compound & space group & case & functional & result \\
\hline
rutile MgF2 & P42/mnm & -3% biaxial strain in the (001) plane & r2SCAN+D3(BJ) & strain energy 14.45 meV/atom; average in-plane normal stress (+ tensile, − compressive) -6.952 GPa \\
rhombohedral La$_{2}$FeTe & R$\bar{3}$m, no. 166 & - & SevenNet-l3i5 (machine-learned potential) & atomic volume 30.4 Å3/atom \\